{"compound": "A15 Mo₃Ga", "method": "PBE", "density of electronic states g(E) within roughly 0.4 eV on either side of the Fermi level [states/eV per atom]": 0.462}
{"compound": "CoTi(1 1 0) surface", "space_group": "No. 221", "system": "film thickness 8.3 Å", "method": "PBEsol", "remark": "doubtful", "magnetic moment per atom [Bohr magnetons per atom]": 0.05}
{"compound": "α-cristobalite SiO₂", "space_group": "No. 92", "system": "neutral interstitial hydrogen atom (Hᵢ), 24-atom host supercell, Si-rich regime", "method": "PBE", "energy of formation [eV]": 2.45}
{"compound": "Zn₆SeTe₅", "space_group": "No. 156", "system": "antimony replacing tellurium (Sb_{Te}) (site 4 of 5), Sb doping level: 6.67%", "method": "r2SCAN", "remark": "doubtful", "net magnetic moment of the simulation cell (spin only) [μ_B]": 0.486, "largest on-site spin moment [μ_B]": 0.080}
{"compound": "In₂AlP₂As", "space_group": "No. 156", "method": "PBEsol", "hole effective mass (harmonic mean over directions) [mₑ]": 0.145, "Hill-averaged shear modulus GH [GPa]": 34.04, "isotropic Young's modulus in the Voigt–Reuss–Hill (VRH) scheme [GPa]": 87.70, "elastic constant C11 [GPa]": 120.1, "elastic constant C12 [GPa]": 45.73}
{"compound": "tolbachite (CuCl₂)", "space_group": "No. 12", "system": "gold replacing copper (Au_{Cu}), Au doping level: 25%", "method": "r2SCAN+rVV10", "remark": "doubtful: the moment doesn't fit the electron count, so bands are partly filled on this k-mesh", "calculated max. energy gap near EF [eV]": 2.744, "calculated energy gap between occupied and unoccupied states [eV]": 0.000}
{"compound": "InGaS₂", "system": "2D sheet", "method": "PBEsol", "ionisation energy [eV]": 6.39}
{"compound": "Sb2S3", "space_group": "R-3m", "system": "sheet, 1 layer", "method": "optB88-vdW", "ionisation energy [eV]": 6.08}
{"compound": "NbWS₃Se", "space_group": "No. 156", "system": "neutral sulfur-on-tungsten antisite (S_{W}), pure-element reservoirs, 24-atom supercell", "method": "LDA", "remark": "doubtful: it includes the strain energy of another functional's geometry", "energy of formation [eV]": 4.96}
{"compound": "Ca₆Ge₂SO", "space_group": "No. 225", "method": "SevenNet-0 (machine-learned potential)", "heat of formation [eV/atom]": -1.29}
{"compound": "Sc₂Ge₂Se₃S₂", "space_group": "No. 164", "method": "LDA", "remark": "doubtful: it includes the strain energy of another functional's geometry", "excess enthalpy over a mechanical mixture of P3̄m1 Sc₂Ge₂Se₅ and P3̄m1 Sc₂Ge₂S₅ [meV per atom]": 13.80}
{"compound": "ZnCl2", "space_group": "I-42d", "system": "(110) surface, 10.3 Å film", "method": "AM05", "E_vac − E_CBM [eV]": 3.75}
{"compound": "AlIn3Sb4", "space_group": "P-43m", "method": "LDA", "excess enthalpy over a mechanical mixture of F4̄3m InSb and F4̄3m AlSb [meV per atom]": 4.816}
{"compound": "CdTeMoO6", "space_group": "P-421m", "system": "sheet, 2 layers", "method": "r2SCAN+D3(BJ)", "CBM effective mass [mₑ]": 1.10}
{"compound": "H₂FeO₂", "space_group": "No. 164", "system": "2D sheet, 3 monolayers", "method": "HSE03", "remark": "doubtful", "magnetic moment per atom [Bohr magnetons per atom]": 0.80}
{"compound": "Hf₃ZrO₈", "space_group": "No. 111", "method": "PBEsol+U", "atomic volume [Å³/atom]": 10.9}